Computed values

formula, symmetry, theory, E_surf [J m-2]
(110) Cu₅GaSi₂Se₈ surface, P1, DFT (r2SCAN), 0.31
(110) Li₂ZnF₄ surface, Cmmm, DFT (r2SCAN), 0.32